First-principles data

Q: What does HISS give for interstitial Si near the interface of HfO2/SiO2 on Si(001) (2.2 Å into the amorphous SiO2 from interface 2, the first interface of SiO2 with HfO2, bonded to 4 O at charge +2, bonded to 2 O at charge 0) (remark: one site in one model; shallow levels aren't counted; includes a wider rearrangement of the stack; the defect moves or rebonds away from this site; its depth differs with its charge)?
A: The stable charge with the Fermi level at the VBM of Si is 2 e and the stable charge with the Fermi level at the CBM of Si is 0.00 e.

Task: estimate the PBEsol ΔSCF on r2SCAN+rVV10 geometries result for a surface Hf atom (bonded to 4 O and 2 H, and to Si of the adsorbate; 0.8 Å below the adsorbate-free surface's top heavy atom) beside intact adsorbed SiH4 on bare monoclinic HfO2(001) (coverage 0.95 per nm²) (remark: its lab check passed, but had no case like this; the surface is metastable, as it has a lower form; its calibration, in a metal, may not carry over; at best metastable, as a reacted form is lower; a bond of the surface opens; less sure for a transition metal in a compound).
Answer: core-level Hf 4f7/2 binding energy (from the vacuum level of the adsorbate-free surface, calibrated to one measured line) 21.68 eV

Task: estimate the r²SCAN result for a Ga atom (bonded to 4 O; 3.85 Å from the defect) at an O vacancy (charge +2; the missing O was bonded to 1 Ga and 2 Zn; nearest metals Zn at 2.3 Å, Zn at 2.4 Å, Ga at 2.5 Å, Zn at 2.9 Å and Ga at 3.0 Å) in amorphous oxide with a metal composition of In:Ga:Zn = 1:3:6 (remark: not checked against measurements; a learned potential made the glass; without the cell's charged background, about 0.2 eV higher per unit of positive charge; with the core hole its sign may differ).
Answer: initial-state Ga 1s binding-energy shift (relative to its element's mean in the defect-free film) 0.06 eV and initial-state Ga 1s binding-energy shift (relative to the same atom without the defect) 0.02 eV

Task: estimate the r2SCAN+rVV10 result for polar orthorhombic (Pca21) HfO2 with Al on 6.25% of the cation sites and Ta on 6.25% of the cation sites (epitaxially strained to the (001) plane of the polar phase at 0% biaxial strain, in its own lowest-energy orientation, single Hf28Al2Ta2O64 SQS).
Answer: volume per cation site 32.71 Å³ and mean in-plane stress (positive if tensile) 0.0 GPa

Q: What does optB88-vdW//rev-vdW-DF2 give for CH2CH2OH on CH2CHCHCH2-precovered Mo(110) (1.8 CH2CHCHCH2/nm²) (surface cell area 1.12 nm²) (remark: the same calculation in rev-vdW-DF2 missed its lab check on clean surfaces; the layer has a lower arrangement that the search missed)?
A: The formation energy (against CH4(g), H2O(g) and H2(g)) is 1.09 eV and the change in adsorption energy from the clean surface (positive if weaker) is 0.21 eV.

Task: estimate the B3LYP-D4/C-PCM result for the intermediate in the aqueous cleavage of the Zr-O bond of Zr(OH)3-OZr(OH)3 (a cluster model of ZrO2) by H3PO4 (6 further explicit waters, etchant at 1 mol/L, a path on which the metal first binds the new group; at this point: with the bond whole and a new group other than water on the metal).
Answer: Zr-O distance (bond to the leaving group) 2.172 Å

Q: What does HSE06 give for In-site Mn (Mn_In) in In3AlAs4 (#215) (alloy with an ordered atomic arrangement) (remark: this method missed its lab check)?
A: The highest stable charge is 0.00 e and the lowest stable charge is -1 e.

Q: What does r²SCAN give for V in solid solution in Ru2Al3 (#139) (rich limits from the elemental reference phases or the onset of spontaneous vacancy formation, neglecting secondary compound phases) (remark: this method missed its lab check; this route is in doubt)?
A: The equilibrium activation energy of diffusion by Ru vacancies, from its most stable site (Ru-rich) is 7.92 eV and the equilibrium activation energy of diffusion by Ru vacancies, from its most stable site (Al-rich) is 3.70 eV.

Task: estimate the optB88-vdW//rev-vdW-DF2 result for the reaction NiCp(NO)* → Ni(NO)* + (Cp)* on Ni/Si-terminated NiSi(111) precovered with 5.2 Cl per nm² (1.16 nm² cell) (remark: the same calculation in rev-vdW-DF2 missed its lab check on clean surfaces' barriers; the saddle has no imaginary mode on a rigid slab; the surface itself rearranges; the layer rearranges into a higher form than its reference, and a lower one may exist; the search may have missed a lower arrangement of the layer; a lower path may have been missed; DFT didn't follow the whole path).
Answer: energy of the transition state relative to the gas-phase reactant 0.09 eV

Task: estimate the harmonic transition-state theory on r2SCAN+rVV10//rev-vdW-DF2 result for the reaction SiH2SiH2* → 2 SiH2* on Ni-terminated δ-Ni2Si(100) (axes b < a < c) precovered with 13.4 Si per nm² (1.05 nm² cell) (remark: the same calculation in rev-vdW-DF2 missed its lab check on clean surfaces' barriers; the barrier may be too high, as the path starts above the reactants' lowest state; the saddle has no imaginary mode on a rigid slab).
Answer: log10 of the backward rate constant in s⁻¹ (300 °C, per site at unit coverages) 2.5

Task: estimate the PBEsol result for the band of the rock of CH3 bonded to N (mixed with the antisymmetric deformation of CH3 bonded to N; the highest in wavenumber of 3 such; 4 modes per cell) at the reacting site after the step Ti(NMe2)4 → Ti(NMe2)3* + NMe2* on adsorbate-free Ir(111) (cell area 1.0 nm²) (remark: not checked against measurements; the product may have lower forms).
Answer: infrared intensity (per cell, field normal to the surface) 5.2 km/mol

Q: What does r2SCAN with HSE06 band edges give for Ga-site Fe (Fe_Ga) in luzonite Ga3AlAs4 (#215) (ordered alloy, at the chemical-potential limit that minimizes the defect formation energy, μ_Fe = -0.04 eV and μ_Ga = -0.73 eV referenced to the elements) (remark: not checked against measurements)?
A: The formation energy with Fermi level at valence band top (charge +1) is 1.30 eV, the formation energy with Fermi level at valence band top (charge 0) is 0.93 eV, the formation energy with Fermi level at valence band top (charge -1) is 1.71 eV, the formation energy with Fermi level at valence band top (charge -2) is 3.50 eV and the formation energy with Fermi level in mid gap is 0.87 eV.

Task: estimate the PBEsol ΔSCF on r2SCAN geometries result for O-site F neighboring Si-site B (F_O–B_Si) in hafnon (hafnium silicate) (charge 0, atom: F with 2 Hf at 2.08 to 2.21 Å, 1 B at 2.25 Å and 2 O at 2.39 to 2.45 Å, part of the defect) (remark: such values missed their lab check, which had only other elements).
Answer: core-level F 1s binding-energy shift (relative to F on O's site at charge +1) -2.89 eV

Q: What does binary-encounter-Bethe (BEB) theory on G0W0 levels//ωB97X-D3(BJ) give for gaseous SiMe3(vinyl) (name: vinyltrimethylsilane) (remark: not checked against measurements)?
A: The total electron-impact ionization cross section at 70 eV is 18.5 Å², the total electron-impact ionization cross section at 100 eV is 17.7 Å², the total electron-impact ionization cross section at 200 eV is 13.7 Å², the total electron-impact ionization cross section at 500 eV is 7.84 Å² and the total electron-impact ionization cross section at 1000 eV is 4.71 Å².

Q: What does r2SCAN+rVV10 give for the reaction HBr(g) → Br(surface) + 1/2 H2(g) on initially bare ZrN(100), after adsorbing 7.2 Br per nm² (0.84 nm² cell) (remark: not checked against measurements)?
A: The mean reaction energy (from zero up to this coverage) is -2.20 eV.

Q: What does rev-vdW-DF2 give for RhF6 adsorbed on Si-terminated MnP-type RhSi(011) (axes b < a < c) precovered with 7.6 CH3 per nm² (1.58 nm² cell) (remark: this method missed its lab check on clean surfaces; the layer rearranges into a higher form than its reference, and a lower one may exist; the search may have missed a lower arrangement of the layer)?
A: The adsorption energy (negative if bound) is -4.78 eV.

Task: estimate the r2SCAN+rVV10 with HSE06 band edges result for Sn on Se's site in alpha-GeSe (Pnma) (in the growth that favours it most, with chemical potentials relative to the elements of -0.51 eV for Sn and -0.45 eV for Se) (remark: not checked against measurements).
Answer: formation energy with Fermi level at valence band top (charge +4) 1.51 eV, formation energy with Fermi level at valence band top (charge +3) 1.65 eV, formation energy with Fermi level at valence band top (charge +2) 1.73 eV and formation energy with Fermi level at valence band top (charge +1) 2.04 eV

Task: estimate the B3LYP-D4/C-PCM result for the second transition state for Ti–O bond cleavage in Ti(OH)3-OTi(OH)3 (TiO2 cluster model) by HF in aqueous solution (6 further explicit waters, etchant at 1 mol/L, a path on which the metal first binds the new group; at this point: Ti-O breaks).
Answer: Ti-O distance (bond to the leaving group) 2.984 Å and magnitude of the imaginary frequency 44 cm-1

Task: estimate the HSE06 result for an added O atom (bonded to 2 Si at 1.61 to 1.62 Å with an angle of 127°; 0.6 Å into the amorphous Si3N4 from the interface) at interstitial O (charge +1; spin moment 1 μB; 0.6 Å into the amorphous Si3N4 from the interface) in a stack of SiO2 on the Si3N4 substrate (remark: one small model of the interface).
Answer: intrinsic-atomic-orbital (IAO) charge of O (ground state) -0.89 e

Q: What does DD-RSH-CAM give for interstitial Mn (Mn_i) in gamma-indium monoselenide (#160) (remark: a lower state may be missing; a further charge may be stable; this method missed its lab check)?
A: The highest stable charge is 2 e and the lowest stable charge is 0.00 e.

Task: estimate the RPBE result for a 5-atom Al cluster on the bare RuAl(110) surface (lowest-energy structure found, unreacted with the surface) (remark: the same calculation in r2SCAN+rVV10 missed its lab check; a larger cell may hold a lower, longer shape).
Answer: binding energy per atom against isolated adatoms (positive if bound) 0.00 eV, energy to detach one atom as an isolated adatom 0.09 eV, energy per atom relative to the bulk metal -0.61 eV, binding energy per atom against free atoms (positive if bound) 3.77 eV and energy to split into adsorbed clusters of 3 and 2 atoms -0.13 eV

Task: estimate the r²SCAN result for Sc on Si's site next to interstitial C in 4H-SiC (P63mc) (on the quasi-cubic site of Si, net spin 0 μB at charge +3 and 1 μB at charge +2) (remark: the same atoms are lower as another defect; one charge is never the lowest (negative U); an unsure charge correction; one charge would lose its carrier to a band; such energies were too low in their lab check).
Answer: vertical emission energy if radiative (electron capture at charge +3) 2.23 eV and vertical photoionization energy (hole release from charge +3) 0.37 eV

Task: estimate the ωB97M-V/C-PCM//B3LYP-D4 result for the aqueous-phase hydrolysis of the Si-O linkage by water in the Si(GeH3)3-OH cluster representing SiGe (associative pathway in pure water, 3 extra explicit H2O) (remark: this method missed its lab check).
Answer: Gibbs energy of the reactant complex relative to the separated reactants (25 °C) 19.8 kJ/mol, Gibbs energy of the intermediate relative to the separated reactants (adduct, 25 °C) 87.7 kJ/mol and Gibbs energy of the product complex relative to the separated reactants (25 °C) 17.9 kJ/mol

Task: estimate the HSE06 result for an added Cl atom (bonded to 1 Zr at 2.40 Å and 2 Hf at 2.52 to 2.83 Å; 0.6 Å into the orthorhombic Hf0.5Zr0.5O2 from the interface) at an O vacancy with added Cl (charge +1; 0.6 Å into the orthorhombic Hf0.5Zr0.5O2 from the interface) in a stack of interface model of orthorhombic Hf0.5Zr0.5O2(100) on a-SiO2 (remark: one small model of the interface; the alloy is an ordered stand-in).
Answer: intrinsic-atomic-orbital (IAO) charge of Cl (ground state) -0.15 e